As measured, InSe (phase not stated) has a formation enthalpy of -28.2 kcal/mol (298 K, combustion calorimetry). We ran DFT (r2SCAN) on indium monoselenide [Pnnm] and found that its ΔEf is -0.64 eV per atom.

When ordered Cd0.25Hg0.75O [Pm] is calculated with PET-MAD-S 1.6+D3(BJ) (machine-learned potential) (remark: without LO-TO splitting), the highest Γ-point phonon frequency is 587 cm^-1.

We ran DFT-PBEsol on InGa5As3Sb3 [P3m1] and found that its ΔEf is -0.17 eV per atom.

We ran MACE-MPA-0 (machine-learned potential) on AgCuHgSnS4 [I-4] and found that its B0 is 53 GPa.

When BaV2PdO8 [P-3] ((11-20)-plane biaxial strain: +1%) is calculated with DFT (r2SCAN), the lattice parameter along the a axis is 5.179 Å, the lattice constant c is 7.489 Å, the calculated density is 4.557 g/cc, the mean NN distance is 1.829 Å, the min. V–1NN distance is 1.657 Å and the distance from vanadium to the furthest atom in its first coordination sphere is 1.735 Å.

When ordered InAs0.8Sb0.2 [I-4m2] (uniaxial [001] strain of +2.4%) is calculated with SOGGA, the E_strain is 2.346 meV atom⁻¹ and the uniaxial stress (+ tensile, − compressive) is 1.108 GPa.

We ran PBEsol+D3(BJ) on ordered InP0.8Sb0.2 [Cm] (remark: doubtful: it includes the strain energy of another functional's geometry) and found that its ΔEf is -0.09 eV per atom.

When NbMoNiAl [F-43m] is calculated with hybrid DFT (HSE06), the Poisson's ratio (Hill) is 0.306, the speed of sound (longitudinal, polycrystalline) is 6.279 km/s, the polycrystalline transverse sound velocity is 3.322 km/s and the Debye temperature (elastic) is 452.3 K.